| Formula | Symmetry | System | Method | Result |
|---|---|---|---|---|
| NbRuRhPt | Pmmm | - | v2-sregTM | D(E) averaged from about 0.4 eV below to about 0.4 eV above EF 0.598 states/eV per atom |
| Y6AlTe2 | P-62m | - | HSE | D(E) averaged from about 0.4 eV below to about 0.4 eV above EF 0.988 states/eV per atom |
| L12 TiPd3 | - | substitutional ruthenium impurity at the titanium site, 1 in 8 | MS-B86bl | D(E) averaged from about 0.4 eV below to about 0.4 eV above EF 0.387 states/eV per atom; DOS spin polarization near EF -15.75 %; net μ_spin per cell 4.016 Bohr magnetons; maximum local spin moment 2.449 Bohr magnetons |
| Pd12AgSn3 | P4/mmm | substitutional indium impurity at the tin site (site 1 of 2), 1 in 6 | optPBE-vdW | D(E) averaged from about 0.4 eV below to about 0.4 eV above EF 0.734 states/eV per atom |
| GeSi5C2 | P3m1 | - | MS-PBEl | D(E) averaged from about 0.4 eV below to about 0.4 eV above EF 0.170 states/eV per atom |
| Mg3Y3Ir2Zn | P31m | - | MS-PBEl | D(E) averaged from about 0.4 eV below to about 0.4 eV above EF 0.638 states/eV per atom |
| Y2Cr2CSi2 | C2/m | substitutional antimony impurity at the silicon site, 1 in 8 | HSEsol | D(E) averaged from about 0.4 eV below to about 0.4 eV above EF 0.326 states/eV per atom |
| Ti6IrPd | Pm-3 | substitutional copper impurity at the iridium site, 1 in 4 | GGA-PBEsol | D(E) averaged from about 0.4 eV below to about 0.4 eV above EF 1.317 states/eV per atom |
| Y6SiAs2Se3 | C2/m | neutral arsenic vacancy, 36-atom cell | GGA-PBEsol | D(E) averaged from about 0.4 eV below to about 0.4 eV above EF 0.317 states/eV per atom |
| TaNb5Ir2 | P-4m2 | substitutional zirconium impurity at the niobium site (site 2 of 2), 1 in 20 | HISS | D(E) averaged from about 0.4 eV below to about 0.4 eV above EF 0.380 states/eV per atom |
| eta2-AlCu | C2/m | Hg substituting for Al (next to 3 Al and 8 Cu), 5% Hg | GGA-PBEsol | D(E) averaged from about 0.4 eV below to about 0.4 eV above EF 0.221 states/eV per atom |
| TiAl3 | I4/mmm | substitutional lanthanum impurity at the titanium site (site 2 of 2), 25% La | r2SCAN+SOC | D(E) averaged from about 0.4 eV below to about 0.4 eV above EF 0.406 states/eV per atom |
| CuGa4AlO8 | F-43m | neutral antisite aluminum on the gallium sublattice, 28-atom cell | r²SCAN | D(E) averaged from about 0.4 eV below to about 0.4 eV above EF 0.476 states/eV per atom |
| Zr2Ta2WC5 | C2/m | neutral zirconium vacancy, 30-atom cell | r2SCAN+SOC | D(E) averaged from about 0.4 eV below to about 0.4 eV above EF 0.284 states/eV per atom |
| YZr5N6 | C2/m | neutral Zr vacancy (site 3 of 3), 36-atom cell | r²SCAN | D(E) averaged from about 0.4 eV below to about 0.4 eV above EF 0.240 states/eV per atom |
| MnCoPd2Ni6 | C2 | - | r²SCAN | D(E) averaged from about 0.4 eV below to about 0.4 eV above EF 0.873 states/eV per atom; DOS spin polarization near EF -66.51 %; maximum local spin moment 3.692 Bohr magnetons |
| beta-LiPb | Pm-3m | substitutional nickel impurity at the lithium site, 25% Ni | rMGGAC | D(E) averaged from about 0.4 eV below to about 0.4 eV above EF 0.410 states/eV per atom |
| YMnCrSi2 | I-4m2 | - | r²SCAN | D(E) averaged from about 0.4 eV below to about 0.4 eV above EF 0.428 states/eV per atom; DOS spin polarization near EF 6.52 %; maximum local spin moment 3.479 Bohr magnetons |
| Y2AgCu4Ga3 | P-4m2 | - | GGA-PBEsol | D(E) averaged from about 0.4 eV below to about 0.4 eV above EF 0.543 states/eV per atom |
| Mo9PtNiCu | P4mm | substitutional tungsten impurity at the molybdenum site (next to 8 Mo and 4 Ni), 1 in 36 | r²SCAN | D(E) averaged from about 0.4 eV below to about 0.4 eV above EF 0.730 states/eV per atom |
| Cu2SnTe3 | Cm | substitutional bismuth impurity at the copper site, 1 in 10 | r²SCAN | D(E) averaged from about 0.4 eV below to about 0.4 eV above EF 0.284 states/eV per atom |
| Hf2Pd2Te7Cl | P-3m1 | middle pair | MS-PBEl | D(E) averaged from about 0.4 eV below to about 0.4 eV above EF 0.539 states/eV per atom |
| Ti8CN3 | P-4m2 | neutral titanium vacancy (site 1 of 4), 24-atom cell | r²SCAN | D(E) averaged from about 0.4 eV below to about 0.4 eV above EF 0.588 states/eV per atom |
| LaIrSiN | P4/nmm | Pb substituting for Ir, 1 in 8 | rev-vdW-DF2 | D(E) averaged from about 0.4 eV below to about 0.4 eV above EF 0.333 states/eV per atom |